First-principles data

crystal; space group; method; formation energy [eV per atom]
cubic Cd4 Ce6 Pd13; Im-3m, no. 229; r2SCAN; -0.7
triclinic Fe1 Mg1 O8 P2 Sr1; P-1, no. 2; r2SCAN+U; -2.8
Ca3AlN3; Cmce; r2SCAN; -1.2
MgPt6Zn5; Immm; r2SCAN; -0.7
orthorhombic Ga4 Mg1 Y1; Immm, no. 71; r2SCAN; -0.4
tetragonal Au1 La2 Pd4 Sb3; P-4m2, no. 115; r2SCAN; -0.9
monoclinic Bi2 Cl1 Ga1 S4; C2/m, no. 12; r2SCAN+rVV10; -0.7
CaHfGeO5; C2/c; r2SCAN; -3.0